Calculated properties

zincblende gallium monoarsenide, hydrogen–zinc defect pair (H_i–Zn_Ga), in the q = 0 charge state by r²SCAN (remark: such values missed their lab check, which had only other elements; one k-point can split like atoms by about 0.3 eV) -> initial-state contribution to the Ga 2p XPS binding-energy shift from the pristine crystal, averaged over 3 atoms 3.8 Å from the defect centre 0.05 eV, initial-state contribution to the Ga 2p XPS binding-energy shift from the pristine crystal, averaged over 4 atoms 4.0 Å from the defect centre -0.04 eV, Ga 2p EB(defective) − EB(pristine) in the initial-state picture for an atom 4.3 Å from the defect centre -0.07 eV, initial-state contribution to the Ga 2p XPS binding-energy shift from the pristine crystal, averaged over 2 atoms 4.4 Å from the defect centre -0.08 eV
beta-Ga2O3 (C2/m), Cl on O's site next to Li on Ga's site, charge -1, on the Ga site with 4 O at 1.84 to 1.87 Å and the O site with 3 Ga at 1.84 to 1.94 Å by r²SCAN (remark: such values missed their lab check, which had only other elements) -> initial-state contribution to the Ga 2p XPS binding-energy shift from the pristine crystal, averaged over 2 atoms 3.0 Å from the defect centre -0.67 eV, initial-state contribution to the Ga 2p XPS binding-energy shift from the pristine crystal, averaged over 2 atoms 3.1 Å from the defect centre 0.15 eV, initial-state contribution to the Ga 2p XPS binding-energy shift from the pristine crystal, averaged over 2 atoms 3.6 Å from the defect centre -0.61 eV, Ga 2p EB(defective) − EB(pristine) in the initial-state picture for an atom 3.7 Å from the defect centre -0.53 eV, Ga 2p EB(defective) − EB(pristine) in the initial-state picture for an atom 4.1 Å from the defect centre -0.31 eV